First-principles data

YLuCo4Ge4 in Cmmm / DFT-HSE06 / energy of formation: -0.45 eV per atom
tetragonal Ti3C2N in I4/mmm, on the lattice of Zr3C2N / DFT-PBEsol / resistivity times mean free path, ρλ (along c): 13.57 10⁻¹⁶ Ω m²